First-principles data

| Crystal | Space group | Case | Functional | Remark | Mean electron effective mass [m_e] | measured |
|---|---|---|---|---|---|---|
| gamma-TaNO | - | -1.6% uniaxial strain parallel to [100] | RPBE | - | 1.17 | - |
| ordered GaP₀.₆As₀.₄ | R3m | - | DFT-r2SCAN | doubtful | 0.20 | - |
| ordered Mg₀.₅Zn₀.₅Se | Cmmm | - | PBE+D3 | - | 0.15 | - |
| Bi₂Se₃ | Pnma | biaxially strained by +2% in the (100) plane | PBE+D3(BJ) | - | 0.36 | unstrained Bi2Se3 (R-3m): electron mass = 0.16 m_e (density-of-states, from transport, extrapolated to band edge) |
| 8H-SiC | - | biaxially strained by -1.5% in the (101̄0) plane | GFN1-xTB (tight binding) | - | 0.54 | unstrained SiC (6H, P63mc): electron mass = 0.61 m_e |
| Tl2SnPbI6 | P4/m | - | DFT-PBEsol | - | 0.16 | - |
| YGa₂AlN₄ | Cm | - | DFT (LDA) | - | 0.20 | - |
| BaSrHf₂O₆ | Fm3̄m | - | DFT-PBEsol | - | 0.45 | - |